Calculated properties

- Sr₄In₂Ga(101̄1) slab in R3̄m, film thickness 4.8 Å: WC density of states N(E) averaged over approximately EF ± 0.2 eV 1.575 states/eV per atom
- Ti₂PBi(112̄0) slab in P6₃/mmc, film thickness 7.3 Å: PBEsol density of states N(E) averaged over approximately EF ± 0.2 eV 0.749 states/eV per atom
- RuRh₂Pt(100) slab in I4/mmm, film thickness 9.5 Å: r2SCAN density of states N(E) averaged over approximately EF ± 0.2 eV 1.295 states/eV per atom
- Zr₄AuIn₃ in P4/mmm: PBEsol density of states N(E) averaged over approximately EF ± 0.2 eV 0.687 states/eV per atom, G_Hill 53.97 GPa, E_Hill 139.5 GPa, second-order elastic constant C11 167.2 GPa, second-order elastic constant C12 73.82 GPa, second-order elastic constant C13 90.71 GPa
- TiVGe(101) slab in P4/nmm, film thickness 9.5 Å: LDA density of states N(E) averaged over approximately EF ± 0.2 eV 0.974 states/eV per atom
- TiMo(010) slab in Pmmn, film thickness 4.4 Å: PBEsol density of states N(E) averaged over approximately EF ± 0.2 eV 1.423 states/eV per atom
- MgHf₄N₅ in I4/m: HSE06 density of states N(E) averaged over approximately EF ± 0.2 eV 0.175 states/eV per atom
- Y₃Ru₂Au(110) slab in P4/mmm, film thickness 9.6 Å: r2SCAN density of states N(E) averaged over approximately EF ± 0.2 eV 0.777 states/eV per atom
- TiNb₂Mn₃(110) slab in P4/mmm, film thickness 8.5 Å: r2SCAN (remark: doubtful) density of states N(E) averaged over approximately EF ± 0.2 eV 0.675 states/eV per atom, degree of spin polarisation around EF -43.04 %, largest single-site spin moment (m_max) 2.890 μ_B
- Hf₂ZrC₃ in I4/mmm: HSE06 density of states N(E) averaged over approximately EF ± 0.2 eV 0.093 states/eV per atom
- MgHfZn in P4/nmm, (100) surface, 8.0 Å film: optB88-vdW density of states N(E) averaged over approximately EF ± 0.2 eV 0.671 states/eV per atom
- VRuNiGa in I-4m2, (100) surface, 3.8 Å film: r²SCAN+rVV10 density of states N(E) averaged over approximately EF ± 0.2 eV 0.667 states/eV per atom
- Mo₂Ru₃Ni(112̄0) slab in P6̄m2, film thickness 8.2 Å: HSE06 density of states N(E) averaged over approximately EF ± 0.2 eV 0.517 states/eV per atom, degree of spin polarisation around EF -0.71 %, largest single-site spin moment (m_max) 1.114 μ_B
- AgAl3 in P4/nmm, (110) surface, 8.1 Å film: PBEsol density of states N(E) averaged over approximately EF ± 0.2 eV 0.452 states/eV per atom
- AgInSn(112̄0) slab in R3m, film thickness 6.7 Å: r²SCAN+SOC (remark: doubtful) density of states N(E) averaged over approximately EF ± 0.2 eV 0.249 states/eV per atom
- Ti₄RhAg, thin (110)-oriented layer, ≈8 Å thick, Rh → Cu substitution at the outermost Rh sites: r2SCAN density of states N(E) averaged over approximately EF ± 0.2 eV 0.730 states/eV per atom, degree of spin polarisation around EF 12.92 %, largest single-site spin moment (m_max) 1.138 μ_B
- WCr, thin (001)-oriented layer, approx. thickness: 13 Å, orientation: {110} (parent cubic basis): HSE06 density of states N(E) averaged over approximately EF ± 0.2 eV 0.489 states/eV per atom
- AuGa(110) slab in Pnma, film thickness 9.3 Å: r²SCAN+SOC (remark: doubtful) density of states N(E) averaged over approximately EF ± 0.2 eV 0.275 states/eV per atom
- Pd₈SbP₂(100) slab in C2/m, film thickness 7.1 Å: r²SCAN+SOC density of states N(E) averaged over approximately EF ± 0.2 eV 0.486 states/eV per atom
- IrAg₂CuAl₄(112̄0) slab in P3m1, film thickness 4.2 Å: r²SCAN+SOC density of states N(E) averaged over approximately EF ± 0.2 eV 0.488 states/eV per atom
- Nb₅Cu in P4/mmm: r2SCAN density of states N(E) averaged over approximately EF ± 0.2 eV 0.959 states/eV per atom
- FeB-type TiSi(110) slab in Pnma, film thickness 4.7 Å: r2SCAN density of states N(E) averaged over approximately EF ± 0.2 eV 0.787 states/eV per atom
- TiNbAlN(112̄0) slab in P6̄m2, film thickness 7.5 Å: HSE06 density of states N(E) averaged over approximately EF ± 0.2 eV 0.492 states/eV per atom
- PtNi₃Si₄(001) slab in P2₁/m, film thickness 11.3 Å: LDA density of states N(E) averaged over approximately EF ± 0.2 eV 0.339 states/eV per atom